DFT results

At the MS0 level, NiPdSi$_{4}$ (space group P4/mmm, tetragonal) (remark: doubtful: the cell and its end members may not have kept one structure) shows an energy of mixing from NiSi2 and PdSi2 in the Fm-3m structure of 17.36 meV/atom.
At the DFT-PBEsol level, NiPd$_{3}$Si$_{8}$ (space group Pm$\bar{3}$m, cubic) (remark: doubtful) shows an energy of mixing from NiSi2 and PdSi2 in the Fm-3m structure of 8.697 meV/atom.